DFT results

formula	space group	case	functional	remark	DOS within ~0.4 eV of E_F [states/eV per atom]	net magnetic moment of the simulation cell (spin only) [Bohr magnetons]
PbCuK₂N₆O₁₂	Fmmm	neutral K vacancy, 44-atom supercell	PBEsol	doubtful	0.170	2.964